DFT results

[DFT-r2SCAN] YMg₄Pt (No. 51): bare conduction-electron plasma energy Ep = 3.84 eV, lowest of the three principal unscreened plasma energies = 2.72 eV, lowest volume plasmon energy Ep = 11.17 eV, Q_LSP (−ε′/ε″) at 633 nm = 0.70, fraction of incident sunlight absorbed by an opaque specimen = 32 %, light transmittance τv of a 10 nm layer = 29 %
[DFT-r2SCAN] CuCrVS₄ (No. 74): dNN(Cu–S) = 2.24 Å, dNN(Cr–S) = 2.39 Å, dNN(V–S) = 2.40 Å